| compound | space group | case | theory | largest shift of a host atom [Å] |
|---|---|---|---|---|
| In6AlP5Sb2 | P1 | neutral P interstitial, 28-atom cell | DFT (r2SCAN) | 0.792 |